DFT results

[r2SCAN+SOC] Nb2S (C2/m), (100) surface, 13.6 Å thick (remark: doubtful: it includes the strain energy of another functional's geometry): γ_surf = 1.1 J/m2
[HSE06] InGa4AlSb6 (Cm), (010) surface, 13.1 Å thick: γ_surf = 0.4 J/m2
[GAM] BaAgSb (I41md), (100) surface, 7.1 Å thick (remark: doubtful: it includes the strain energy of another functional's geometry): γ_surf = 0.6 J/m2
[vdW-DF] BaMgO2 (Pnma), (001) surface, 18.0 Å thick (remark: doubtful: it includes the strain energy of another functional's geometry): γ_surf = 1.1 J/m2